Simulation summary

Q: What does r²SCAN give for trigonal TaSi$_3$CGe$_3$ (P3m1)?
A: The volume is 18.7 Å³/atom.

Task: estimate the r²SCAN result for a 2D slab of NbWTe4 (uniaxially strained in-plane by +0.5%, normal to a shortest lattice vector).
Answer: work function 5.07 eV